Simulation summary

[r2SCAN+D4+SOC] Hg₂ZnTe₃ (space group I4̄m2, tetragonal), Te-site Sb (SbTe) (next to 4 Hg), on 1 of 15 sublattice sites (remark: doubtful: it includes the strain energy of another functional's geometry): substitution energy E_sub = 0.9 eV